Calculated properties

Task: estimate the r2SCAN+rVV10//rev-vdW-DF2 result for the surface reaction Ru(CO)4_ads → Ru(CO)3_ads + CO_ads on Ru(0001) with a H precoverage of 3.9 × 10¹⁴ atoms/cm² (1.02 nm² cell) (remark: the same calculation in rev-vdW-DF2 missed its lab check on clean surfaces' barriers; a ligand is bound by another atom than usual; an adsorbed state may be short-lived; the search may have missed a lower arrangement of the layer; an earlier saddle may be higher).
Answer: activation barrier from the adsorbed reactant 0.40 eV

Q: What does RPBE//rev-vdW-DF2 give for the reaction HCN* → CH* + N* on Si/Ti-terminated C54-TiSi2(131) (axes a < b < c) (remark: the surface itself rearranges)?
A: The activation barrier from the adsorbed reactant is 0.68 eV.

Task: estimate the optB88-vdW//rev-vdW-DF2 result for Ir(211): cyclo[C(CCH)CCHCHCH]* → cyclo[C(CCH)CCCHCH]* + H* (remark: the same calculation in rev-vdW-DF2 missed its lab check).
Answer: activation barrier from the adsorbed reactant 1.17 eV

Task: estimate the RPBE//rev-vdW-DF2 result for the reaction AlH(EtCp)* → Al(EtCp)* + H* on Al/Ir-terminated IrAl(110) (remark: DFT didn't follow the whole path).
Answer: activation barrier from the adsorbed reactant 0.70 eV